Calculated properties

MnNi (space group Amm2) | DFT (r2SCAN) | net spin moment 0.00 μB/atom
LuVAg (space group Fmm2), on the lattice of LuVCd | revPBE | net spin moment 0.00 μB/atom